When the (110) In2AsBi surface (I-42d) (6.9-Å-thick slab) is calculated with sX-LDA, the electron affinity (EA) is 4.44 eV.